Na2Ta2SeS3(11-20) slab (#156), 5.1 Å film by DFT-PBEsol → mean nearest-neighbor separation 2.521 Å, slab thickness between the outermost nuclei 4.078 Å, minimum atomic pair distance r_min 2.331 Å
Mg2Pd2Ga3, slab model of the (001) surface, about 12 Å thick (on the ordered crystal's own axes), with Al for the outermost Ga by DFT-PBEsol → mean nearest-neighbor separation 2.544 Å, thickness between the outermost atoms 11.23 Å, distance from a substituted site to the nearest host atom in the film 2.485 Å
Fe4Co(10-10) slab (#164), 8.4 Å film by DFT-PBEsol (remark: doubtful) → mean nearest-neighbor separation 2.360 Å, slab thickness between the outermost nuclei 7.062 Å, minimum atomic pair distance r_min 2.329 Å
Ti2VFe(110) slab (#123), 4.1 Å film by DFT-PBEsol → mean nearest-neighbor separation 2.391 Å, slab thickness between the outermost nuclei 2.192 Å, minimum atomic pair distance r_min 2.361 Å